Calculated properties

| formula | space group | case | theory | remark | result |
|---|---|---|---|---|---|
| Ti6VZn3Al18 | R-3, rhombohedral | - | r2SCAN | - | theoretical density 3.98 g/cm³; atomization energy per atom 4.02 eV/atom; DOS at EF 0.455 per eV per atom |
| Ba4Bi3 | I-43d, cubic | - | PBEsol | - | heat of formation -0.97 eV/atom |
| MnTi2O6 | Cmmm | - | r2SCAN | - | heat of formation -2.86 eV/atom |
| GdY2Sc3O6(O2)3 | Cm, monoclinic | - | PBE0 | - | computed VBM–CBM gap 6.07 eV |
| Na2CuSb | Cmcm | (310) surface | r²SCAN+rVV10 | perhaps lowered by a distortion | γ_surf 0.58 J/m² |
| Pt3Ag | R-3m, rhombohedral | (0001) surface plane | the study of adsorption in the RPA (on RPBE's orbitals and structures) | - | RPA site-preference energy of CO (top minus best other site) -0.05 eV |
| RbWO3 | Fd-3m, cubic | - | r²SCAN+rVV10 | - | theoretical density 7.15 g/cm³; signed distance to the hull of all other phases (positive above) 156 meV atom⁻¹; atomization energy per atom 5.73 eV/atom; DOS at EF 0.43 per eV per atom |
| Ca8Mg7Ge9O32 | P1 | neutral Ge vacancy | r2SCAN | - | total magnetic moment change ΔM upon vacancy formation 0.00 μB |
| Cu6Sn4Si6P12S | I-43m, cubic | - | r²SCAN+rVV10 | - | net magnetization 0.00 μB per atom |
| Mg24IrN15 | R-3 | (0001) surface | r2SCAN | - | γ_surf 1.14 J/m² |
| ThCo3 | R-3m, rhombohedral | - | r2SCAN | - | Wulff shape elongation 1; flatness of the equilibrium crystal shape 1.22; percentage area of the main crystallographic form in the equilibrium habit 27 %; weighted surface energy of the Wulff shape 1.73 J/m²; formation energy of a 5 nm nanoparticle 0.161 eV/atom; degree of sphericity of the equilibrium crystal habit 0.96 |
| Sn2TeI2 | Pnma, orthorhombic | - | r²SCAN+rVV10 | - | theoretical density 5.48 g/cm³; signed distance to the hull of all other phases (positive above) 25 meV atom⁻¹; atomization energy per atom 2.84 eV/atom |
| Sc6Sn2O | P-3m1, trigonal | - | r2SCAN | - | heat of formation -1.16 eV/atom |
| olivine-type Mg2SiS4 | Pnma, orthorhombic | - | r2SCAN | - | heat of formation -1.33 eV/atom |
| RhO2 (rhodium dioxide) | Pnma, orthorhombic | (101) surface plane | r²SCAN+rVV10 | - | γ_surf 1.12 J/m² |
| ScH2Br | R-3m, rhombohedral | - | r2SCAN | - | heat of formation -1.06 eV/atom |